DFT results

According to LDA, a sheet of MoS₂ (on the lattice of MoSe2) has a min. optical phonon freq. at Γ (imag. as negative) of 276.7 cm^-1.